Simulation summary

WC predicts that Hg2In [I4/mmm, #139] has a DOS within ~0.2 eV of EF of 0.349 states/eV per atom and a ⟨vF⟩ of 13.08 10⁵ m/s.
GGA-PBE predicts that Ba2TiSnO6 [P4/mmm, #123] ((100)-plane biaxial strain: -0.8%) (remark: doubtful) has a me* of 0.70 m_0.